## gas-phase reaction GaMe2Cl + HF → GaMe2F + HCl
r2SCAN-D4//PBE0-D3(BJ) results
remark: not checked against measurements; the saddle lies below the separated products; the reactants first form a complex; the barrier from the reactants' complex may be much higher
enthalpy of activation, ΔH‡, at T = 298 K for a single step, with separated reactants as the zero of enthalpy: -18.4 kJ mol⁻¹

## CH3CHCHC(CH3)O_ads → CH3CCHC(CH3)O_ads + H_ads on aluminum-terminated theta-phase CuAl2(001)
rev-vdW-DF2 results
remark: not checked against measurements
reaction energy with each species adsorbed separately: 0.28 eV

## pair of neutral S and Ar atoms in vacuum, lowest-lying state found, central collision (b = 0), energy in the centre-of-mass frame
scalar-relativistic PBE0 results
remark: not checked against measurements
closest-approach distance at 1000 eV: 0.4396 Å
closest-approach distance at 3000 eV: 0.2778 Å

## amorphous InGaZnO4 with a low mass density of 5.24 g cm⁻³, Ga atom (bonded to 4 O at 1.81 to 1.90 Å), non-defective cell, melt-quench realization 5
r2SCAN with semicore states results
remark: such values missed their lab check; a learned potential made the glass
NQCC C_Q for Ga-71: -23.6 MHz